* Si-I, copper at an interstitial site complexed with zinc on a lattice site, charge +1, spin 1, about C3v symmetry, nucleus: Si with 4 Si at 2.35 to 2.37 Å, 2.35 Å from the atom with the most spin, mean of 6 alike: DD-PBE0 on HSE06 geometries (remark: the ground state is unsure; probably depends on the cell's size; the isotropic part lacks core polarization) isotropic ²⁹Si hyperfine parameter A_iso -0.18 MHz, silicon-29 dipolar hyperfine coupling constant (A∥ − A_iso)/2 -1.65 MHz
* alpha-quartz SiO2 (P3221), native oxygen interstitial complexed with hydrogen at an interstitial site, charge 0, spin 1/2, about C1 symmetry, nucleus: Si with 4 O at 1.59 to 1.63 Å, 3.14 Å from the atom with the most spin: DD-PBE0 on HSE06 geometries (remark: the isotropic part lacks core polarization) isotropic ²⁹Si hyperfine parameter A_iso 1.94 MHz, silicon-29 dipolar hyperfine coupling constant (A∥ − A_iso)/2 0.32 MHz
* 4H-SiC, native carbon interstitial complexed with silicon-site phosphorus, 4H polytype, charge 0, spin 1/2, on the hexagonal site of Si, about Cs symmetry, nucleus: Si with 5 C at 1.86 to 2.21 Å, 2.21 Å from the atom with the most spin, mean of 2 alike: PBEsol on HSE06 geometries (remark: the isotropic part lacks core polarization) isotropic ²⁹Si hyperfine parameter A_iso -51.6 MHz, silicon-29 dipolar hyperfine coupling constant (A∥ − A_iso)/2 -2.65 MHz
* β-Si3N4, nitrogen-site carbon complexed with silicon-site boron, charge +1, spin 1/2, on the N site with 3 Si at a mean 1.73 Å, about C1 symmetry, nucleus: Si with 3 N at 1.72 to 1.73 Å and 1 C at 1.88 Å, 1.88 Å from the atom with the most spin: DD-PBE0 on HSE06 geometries (remark: the isotropic part lacks core polarization) isotropic ²⁹Si hyperfine parameter A_iso 36.2 MHz, silicon-29 dipolar hyperfine coupling constant (A∥ − A_iso)/2 -2.33 MHz